First-principles data

Calculations on a Ga atom (bonded to 4 O; 3.99 Å from the defect) at an O vacancy (charge 0; the missing O was bonded to 2 Ga and 1 Zn; nearest metals Ga at 1.5 Å, Ga at 1.6 Å, Zn at 3.3 Å, Ga at 3.3 Å and Ga at 3.5 Å) in a-Ga-Zn-O (cation ratio Ga:Zn = 2:1) with HSE06 on r²SCAN geometries (remark: such values missed their lab check; a learned potential made the glass) yield a ⁷¹Ga NMR quadrupolar coupling parameter C_Q of 20.5 MHz.

Calculations on a pair of substitutional Ni and S atoms on the Cu sublattice of Cu [Fm-3m] (cell with 108 lattice sites, actual separation 3.66 Å, nominal site separation 3.57 Å, 4 mutual host neighbours) with r²SCAN yield a d_min(S-Cu) of 2.54 angstrom and an off-centre shift of sulfur relative to its lattice site of 0.04 angstrom.

With ωB97X-D3(BJ), we obtain for the gas-phase protolysis MoH2Cp2 + CH3CH(CH3)OH → MoH(CH3CH(CH3)O)Cp2 + H2 a length of the reacting Mo–H bond in the first reactant of 1.67 angstrom, a first-reactant Mayer bond order for the Mo–H bond that undergoes reaction of 0.84, a net charge on the Mo atom in reactant 1 by Hirshfeld partitioning of 0.35 e, a separation between the H and O atoms of the second reactant's reacting bond of 0.96 angstrom and a Mayer bond index for the H-O bond that reacts in the second reactant of 0.98.

With BEEF-vdW on rev-vdW-DF2 geometries, we obtain for an ordered monolayer of the phosphonic acid C4H11O3P (R-PO(OH)2 → RPO3H* + ½ H2, R = butyl) on clean β-Mo2N-structure W2N(001), tetragonal phase (coverage 3.64 molecules nm⁻², 2 per surface cell) (remark: not checked against measurements) a WF of the uncoated surface of 4.18 eV.

With PBEsol on HSE06 geometries, we obtain for O on P's site next to S on P's site in zinc-blende InP [F-43m] (charge +1, spin 1/2, about Cs symmetry, nucleus: In with 4 P at 2.55 to 2.58 Å, 7.05 Å from the atom with the most spin, mean of 2 alike) (remark: this charge is never the stable one) a ∫(ρ↑ − ρ↓) dV over the atom's Voronoi cell of 0.007 electrons.

With HSE, we obtain for N on the B site (NB) in hexagonal BN (at the measured lattice, charge -1, spin 1/2, about Cs symmetry, nucleus: N with 2 B at 1.38 Å, 2.19 Å from the atom with the most spin) (remark: a lower, rearranged state exists) a nitrogen-14 hyperfine interaction tensor eigenvalue closest to zero of 40.7 MHz, a nitrogen-14 hyperfine interaction tensor eigenvalue with the middle absolute value of 41.2 MHz, a principal ¹⁴N hyperfine coupling constant of largest magnitude of 68.4 MHz and a core contribution to A_iso(¹⁴N) of -8.14 MHz.

Calculations on an N dangling bond (backed by two Ga and one Al) (charge 0; spin moment 1 μB; 1.1 Å into the Al0.25Ga0.75N from the interface at the N face (000-1) of Al0.25Ga0.75N; nearest its centre are N at 0.0 Å, Al at 1.9 Å and Ga at 1.9 Å) in a stack of SiO2 on the polar faces of Al0.25Ga0.75N with PBEsol on HSE06 geometries (remark: atoms' shifts narrowly missed their lab check; one small model of the interface) yield a change in initial-state O 1s binding energy caused by the defect at one atom 3.1 Å from its centre of -0.03 eV, an initial-state ΔBE(N 1s) due to the defect (avg. of 2 atoms, 3.1 Å from defect center) of -0.06 eV, an initial-state ΔBE(N 1s) due to the defect (avg. of 3 atoms, 3.2 Å from defect center) of -0.02 eV, a change in initial-state N 1s binding energy caused by the defect at one atom 3.3 Å from its centre of -0.02 eV and a change in initial-state O 1s binding energy caused by the defect at one atom 3.4 Å from its centre of -0.10 eV.

Calculations on an O atom (bonded to 3 In; 2.98 Å from the defect) at an O vacancy (charge +2; the missing O was bonded to 3 In; nearest metals In at 2.3 Å, In at 2.3 Å, In at 2.4 Å, Zn at 3.1 Å and In at 3.6 Å) in amorphous In-Zn oxide (In:Zn = 2:1) with LAK on r²SCAN geometries (remark: such values missed their lab check; a learned potential made the glass) yield a ¹⁷O quadrupolar coupling constant C_Q of 5.39 MHz.